First-principles data

formula & space group & theory & worst-axis ρ$_{0λ}$ [×10⁻¹⁶ Ω m²] \\
\hline
Ca2MgZn3 & R-3m & r2SCAN & 12.3 \\
NbCoB & P$\bar{6}$2m, #189 & r2SCAN & 53.3 \\
Sr$_{4}$Pt$_{3}$Ga & Pmm2, #25 & r2SCAN & 71.3 \\
ZrFeC & P-62m & r2SCAN & 58.2 \\